DFT results

| compound | symmetry | method | density of states N(E) averaged over approximately E_F ± 0.4 eV [states/eV per atom] | highest Γ-point phonon frequency of the simulation cell [1/cm] |
|---|---|---|---|---|
| cubic Ga₂Mg₆N | Fm3̄m | r²SCAN | 0.374 | 499.2 |